Computed values

According to LAK on r2SCAN geometries, a Zn atom (bonded to 4 O; 3.10 Å from the defect) at an O vacancy holding one H (charge -1; as H on metal; the missing O was bonded to 1 In, 1 Ga and 2 Zn; nearest metals Zn at 1.6 Å, In at 2.0 Å, In at 2.2 Å, Zn at 2.3 Å and Ga at 3.0 Å) in a-InGaZnO (In:Ga:Zn = 4:2:3) (remark: such values missed their lab check; a learned potential made the glass; it may ionize in a larger cell; metals trap two of the electrons, and in HSE06 such forms are almost never as stable as charge +1) has a C_Q (e²qQ/h) of ⁶⁷Zn of 15.8 MHz. At the LAK on r2SCAN geometries level, a Zn atom (bonded to 3 O and 1 H; to 4 O without the defect; 1.78 Å from the defect) at an O vacancy holding one H (charge -1; as H on metal; the missing O was bonded to 1 Ga and 2 Zn; nearest metals In at 1.6 Å, In at 1.8 Å, Zn at 1.9 Å, Zn at 3.5 Å and In at 3.6 Å) in amorphous In-Ga-Zn oxide (In:Ga:Zn = 5:1:3) (remark: such values missed their lab check; a learned potential made the glass; it may ionize in a larger cell; metals trap two of the electrons, and in HSE06 such forms are almost never as stable as charge +1) shows a C_Q (e²qQ/h) of ⁶⁷Zn of -25.5 MHz. At the DFT-r2SCAN level, a Zn atom (bonded to 4 O; 3.71 Å from the defect) at interstitial H (charge -1; as H on metal; nearest metals Zn at 1.7 Å, Zn at 1.7 Å, Zn at 2.6 Å, Ga at 2.6 Å and Zn at 3.4 Å) in Ga-Zn-O in the amorphous phase (Ga:Zn at. ratio 1:2) (remark: such values missed their lab check; a learned potential made the glass; usually not the lowest form at this charge) shows a C_Q (e²qQ/h) of ⁶⁷Zn of 21.4 MHz and an EFG asymmetry parameter η of 0.67. At the LAK on r2SCAN geometries level, a Zn atom (bonded to 4 O at 1.89 to 2.12 Å) in a-InGaZnO4 cooled at a rate of 270 × 10¹² K/s (quenched sample no. 1, free of defects) (remark: such values missed their lab check; a learned potential made the glass) shows a C_Q (e²qQ/h) of ⁶⁷Zn of 26.0 MHz.